Ir1 Mo6 Nb8 Ru1 (space group Fmmm); BLYP (remark: doubtful: it includes the strain energy of another functional's geometry); energy of mixing from Nb4Mo3Ru and Nb4Mo3Ir in the Pmmm structure: -0.897 meV/atom